At the PBEsol level, manganese incorporated on the iron sublattice in lanthanum iron aluminum oxide (La₂FeAlO₆) [C2/m] (1 in 4) (remark: not the ground state) shows a theoretical energy of the lowest unoccupied state relative to the highest occupied state of 0.000 eV.
At the PBEsol level, B substituting for O (next to 1 Ru) in Ba3Ru2BiO9 [P-3m1] (1 in 18) shows an average DOS within approximately ±0.4 eV of the Fermi level of 0.574 states/eV per atom.
At the PBEsol level, vanadium incorporated on the scandium sublattice (site 1 of 2) in scandium telluride (Sc₃Te₄) [Cmmm] (1 in 12) shows a substitution energy E_sub of 2.57 eV.
According to M06-SX, Hf₃S₂Se₃Te [Cm] has a theoretical largest energy gap near the Fermi level of 0.985 eV and a theoretical energy of the lowest unoccupied state relative to the highest occupied state of 0.985 eV.